| Formula | System | Method | Remark | Result |
|---|---|---|---|---|
| OH-terminated α-cristobalite SiO<sub>2</sub>(101) bearing 4.9 single Si–OH groups per square nanometer | N atom (in C4H14HfN3; bonded to 2 C and Hf; one of 2 alike) of the adsorbed product of the step O-Hf(C5H5)(NMe2)2* + NH3 → O-Hf(NH2)(NMe2)2* + CpH (earlier: HfCp(NMe2)3 binds at O-H and loses NMe2 as HNMe2), coverage 0.61 per nm² | PBEsol ΔSCF on r2SCAN+rVV10 geometries | its lab check passed, but had no case like this; the product may have lower forms | N 1s XPS peak position on a binding-energy scale zeroed at the adsorbate-free surface's vacuum level and calibrated with one measured line 403.21 eV |
| β-Si<sub>3</sub>N<sub>4</sub> (0001) surface without adsorbates | surface N atom (bonded to 2 Si, and to Hf of the adsorbate; 0.4 Å below the adsorbate-free surface's top heavy atom; one of 3 alike) beside the adsorbed product of the step HfCl4 → HfCl3* + Cl*, coverage 0.67 per nm² | PBEsol ΔSCF on r2SCAN+rVV10 geometries | its lab check passed, but had no case like this; the surface is metastable, as it has a lower form; the product may have lower forms | N 1s XPS peak position on a binding-energy scale zeroed at the adsorbate-free surface's vacuum level and calibrated with one measured line 402.92 eV; N 1s chemical shift referenced to the substrate's own N 1s line 0.11 eV |
| hydroxylated (-111) face of monoclinic-phase HfO<sub>2</sub> bearing 2.3 terminal and 2.3 bridging OH groups per square nanometer | N atom (in C12H30HfN3; bonded to 2 C and Hf) of the adsorbed product of the step O-H* + Hf(NEt2)4 → O-Hf(NEt2)3* + HNEt2, coverage 0.76 per nm² | r2SCAN ΔSCF on r2SCAN+rVV10 geometries | its lab check passed, but had no case like this; the product may have lower forms | N 1s XPS peak position on a binding-energy scale zeroed at the adsorbate-free surface's vacuum level and calibrated with one measured line 402.39 eV |